Task: estimate the LAK on r²SCAN geometries result for an In atom (neighbours O at 2.04, 2.11, 2.20 and 2.27 Å; nearest metal In at 3.09 Å; 2.08 Å from the defect) with the most spin in its sphere at an O vacancy (charge +1; the missing O was bonded to 3 In; nearest metals In at 2.1 Å, In at 2.2 Å, In at 2.3 Å, Zn at 2.9 Å and Ga at 3.4 Å) in a-InGaZnO4 obtained at a quenching rate of 3 K ps⁻¹ (remark: not checked against measurements; a learned potential made the glass; the isotropic part lacks core polarization; this form is never the stable one in HSE06).
Answer: isotropic ¹¹⁵In hyperfine coupling 2513 MHz, principal ¹¹⁵In hyperfine value (smallest in size) 2454 MHz, principal ¹¹⁵In hyperfine value (middle in size) 2458 MHz and principal ¹¹⁵In hyperfine value (largest in size) 2627 MHz